According to CCSD(T)//ωB97X-D3(BJ), the gas-phase ion-pair formation e⁻ + SeO2F → SeOF⁺ + O⁻ + e⁻ (remark: not checked against measurements) has a thermodynamic threshold (T = 0 K) of 10.84 eV.
At the ωB97M-V//ωB97X-D3(BJ) level, dissociative electron attachment to gas-phase RuI2(CO) yielding RuI(CO)⁻ + I (remark: not checked against measurements) shows a thermodynamic threshold (T = 0 K) of -0.30 eV.
At the ωB97M-V//ωB97X-D3(BJ) level, the gas-phase dissociative electron attachment e⁻ + SiH2FBr → SiH2F⁻ + Br (remark: not checked against measurements) shows a thermodynamic threshold (T = 0 K) of 2.57 eV.
At the PBE0-D3(BJ)//ωB97X-D3(BJ) level, dissociative electron ionisation of isolated BBr3(CO) (products: BBr3, CO⁺, 2 e⁻) (remark: not checked against measurements) shows a thermodynamic threshold (T = 0 K) of 14.24 eV.
At the ωB97M-V//ωB97X-D3(BJ) level, the gas-phase ion-pair formation e⁻ + ZnCl2(NCMe) → ZnCl2⁻ + MeCN⁺ + e⁻ (NCMe: acetonitrile) (remark: not checked against measurements) shows a thermodynamic threshold (T = 0 K) of 11.38 eV.
According to B2GP-PLYP-D3(BJ)//ωB97X-D3(BJ), the gas-phase dissociative electron attachment e⁻ + InHCl → InH⁻ + Cl (remark: not checked against measurements) has a thermodynamic threshold (T = 0 K) of 2.41 eV.
According to r²SCAN-D4//ωB97X-D3(BJ), the electron-induced loss of a singly charged chlorine cation from gas-phase MoCl(CO)5 leaving neutral Mo(CO)5 and 2 free electrons (remark: not checked against measurements) has a thermodynamic threshold (T = 0 K) of 15.60 eV.
According to r²SCAN-D4//ωB97X-D3(BJ), dissociative electron ionisation of isolated V(OH)3 (products: V(OH)2, OH⁺, 2 e⁻) (remark: not checked against measurements) has a thermodynamic threshold (T = 0 K) of 17.05 eV.